Computed values

formula & symmetry & method & result \\
\hline
La3 Na4 Te8 Y1 & R$\bar{3}$m & r2SCAN+rVV10 & La 5d orbital occupancy per atom 1.8; La 4f orbital occupancy per atom 0.2; band center ε_4f − E$_{VBM}$ of occupied La states -0.80 eV; Y 4d orbital occupancy per atom 1.8; Te 5s orbital occupancy per atom 1.7; band center ε_5s − E$_{VBM}$ of occupied Te states -9.82 eV \\
K2 La1 Pa1 Te4 & P2/m & r2SCAN+rVV10 & K 3p orbital occupancy per atom 6.0; E$_F$-referenced center of mass of the occupied K 3p partial DOS -15.25 eV; La 5d orbital occupancy per atom 1.9; La 4f orbital occupancy per atom 0.2; E$_F$-referenced center of mass of the occupied La 4f partial DOS -2.61 eV; Pa 6d orbital occupancy per atom 2.4 \\
Ce1 Hg1 I6 & P$\bar{3}$1m & r2SCAN+rVV10 & Ce 5d orbital occupancy per atom 2.2; Ce 4f orbital occupancy per atom 1.1; band center ε_4f − E$_{VBM}$ of occupied Ce states -0.74 eV; Hg 5d orbital occupancy per atom 10; band center ε_5d − E$_{VBM}$ of occupied Hg states -6.23 eV; I 5p orbital occupancy per atom 5.2 \\
Si1 Y6 Zn5 & Cmmm & r2SCAN meta-GGA & Y 4d orbital occupancy per atom 2.5; E$_F$-referenced center of mass of the occupied Y 4d partial DOS -1.83 eV; Zn 3d orbital occupancy per atom 9.9; E$_F$-referenced center of mass of the occupied Zn 3d partial DOS -7.22 eV; Si 3p orbital occupancy per atom 3.3; E$_F$-referenced center of mass of the occupied Si 3p partial DOS -2.29 eV \\
In4 Ni1 Sc5 & P4/mmm & r2SCAN meta-GGA & In 5p orbital occupancy per atom 2.5; E$_F$-referenced center of mass of the occupied In 5p partial DOS -2.57 eV \\
RaMgS2 & Pmmn & r2SCAN+rVV10 & S 3p orbital occupancy per atom 5.5; band center ε_3p − E$_{VBM}$ of occupied S states -1.44 eV \\
K2Y2HfSe6 & C2/m & r2SCAN+rVV10 & K 3p orbital occupancy per atom 6.0; band center ε_3p − E$_{VBM}$ of occupied K states -13.38 eV; Y 4d orbital occupancy per atom 1.8; Hf 5d orbital occupancy per atom 2.6; Se 4p orbital occupancy per atom 4.8; band center ε_4p − E$_{VBM}$ of occupied Se states -1.84 eV \\
In1 Mg1 O4 Rh1 & P4$_1$22 & r2SCAN meta-GGA & In 5s orbital occupancy per atom 0.6; band center ε_5s − E$_{VBM}$ of occupied In states -5.98 eV; In 5p orbital occupancy per atom 0.7; band center ε_5p − E$_{VBM}$ of occupied In states -4.93 eV; Rh 4d orbital occupancy per atom 7.3; band center ε_4d − E$_{VBM}$ of occupied Rh states -2.12 eV \\
UV2Se6 & C2/m & r2SCAN+rVV10 & U 6d orbital occupancy per atom 2.7; U 5f orbital occupancy per atom 2.8; E$_F$-referenced center of mass of the occupied U 5f partial DOS -0.82 eV; V 3d orbital occupancy per atom 3.7; E$_F$-referenced center of mass of the occupied V 3d partial DOS -1.80 eV; Se 4p orbital occupancy per atom 4.4 \\
Ir4 Mg1 Nb3 & P4/mmm & r2SCAN meta-GGA & Nb 4d orbital occupancy per atom 4.1; E$_F$-referenced center of mass of the occupied Nb 4d partial DOS -2.89 eV; Ir 5d orbital occupancy per atom 8.0; E$_F$-referenced center of mass of the occupied Ir 5d partial DOS -3.11 eV \\
La1 O6 Y3 & C2 & r2SCAN meta-GGA & O 2p orbital occupancy per atom 4.9; band center ε_2p − E$_{VBM}$ of occupied O states -1.37 eV \\
Co1 Pd1 V1 & C2/m & r2SCAN meta-GGA & V 3d orbital occupancy per atom 3.9; E$_F$-referenced center of mass of the occupied V 3d partial DOS -2.26 eV; Co 3d orbital occupancy per atom 7.7; E$_F$-referenced center of mass of the occupied Co 3d partial DOS -2.75 eV; Pd 4d orbital occupancy per atom 9.2; E$_F$-referenced center of mass of the occupied Pd 4d partial DOS -3.75 eV \\
Ag1 Ga1 Sc4 Zn2 & R$\bar{3}$m & r2SCAN meta-GGA & Sc 3d orbital occupancy per atom 2.0; E$_F$-referenced center of mass of the occupied Sc 3d partial DOS -1.70 eV; Ag 4d orbital occupancy per atom 9.7; E$_F$-referenced center of mass of the occupied Ag 4d partial DOS -5.39 eV; Zn 3d orbital occupancy per atom 9.9; E$_F$-referenced center of mass of the occupied Zn 3d partial DOS -7.32 eV \\
anti-Ruddlesden-Popper Ca4Sb2O & I4/mmm & r2SCAN+rVV10 & Sb 5s orbital occupancy per atom 1.8; band center ε_5s − E$_{VBM}$ of occupied Sb states -8.38 eV; Sb 5p orbital occupancy per atom 5.0; band center ε_5p − E$_{VBM}$ of occupied Sb states -1.46 eV; O 2p orbital occupancy per atom 5.4; band center ε_2p − E$_{VBM}$ of occupied O states -3.81 eV \\
C$_{13}$H$_{16}$Br$_2$Zr & P$\bar{1}$ & r2SCAN+rVV10 & Zr 4d orbital occupancy per atom 2.5; C 2p orbital occupancy per atom 3.1; H 1s orbital occupancy per atom 0.7; band center ε_1s − E$_{VBM}$ of occupied H states -5.82 eV; Br 4p orbital occupancy per atom 5.4; band center ε_4p − E$_{VBM}$ of occupied Br states -2.18 eV \\
Au8 Y1 Zn2 & C2/m & r2SCAN meta-GGA & Y 4d orbital occupancy per atom 2.3; E$_F$-referenced center of mass of the occupied Y 4d partial DOS -3.45 eV; Au 5d orbital occupancy per atom 9.7; E$_F$-referenced center of mass of the occupied Au 5d partial DOS -4.83 eV; Zn 3d orbital occupancy per atom 10; E$_F$-referenced center of mass of the occupied Zn 3d partial DOS -7.84 eV \\